MgRh2Al (space group P4/mmm), neutral Al-on-Mg antisite, 32-atom cell, from the pure elements by PBEsol → defect formation enthalpy ΔHf -1.46 eV
titanium monosilicide (space group Cmcm, No. 63), neutral oxygen in an interstitial position, 24-atom host supercell, Ti-rich regime by SevenNet-l3i5 (machine-learned potential) → defect formation enthalpy ΔHf -2.88 eV